Simulation summary

Q: What does RPBE-D3//r²SCAN+rVV10 give for 2,2,6,6-tetramethyl-3,5-heptanedione (enol) adsorbed on α-cristobalite SiO2(101) with 4.9 single silanols per nm² (undissociated, 0.61 molecules/nm²) (remark: the same calculation in r2SCAN+rVV10 missed its lab check)?
A: The E_slab+ads − E_slab − E_ads,free is -1.01 eV.